Computed values

- hydroxylated monoclinic HfO2(-111), with 2.3 terminal OH and 2.3 bridging OH per nm², surface Hf atom (bonded to 7 O, and to F of the adsorbate; 1.9 Å below the adsorbate-free surface's top heavy atom) beside intact adsorbed MoF6, coverage 0.76 per nm²: r²SCAN+rVV10 (remark: partly dissociated, with a bond stretched by over 18%) shortest bond length Hf-O 2.00 Å, longest bond length Hf-O 2.40 Å, bond length Hf-F (to the adsorbate) 2.13 Å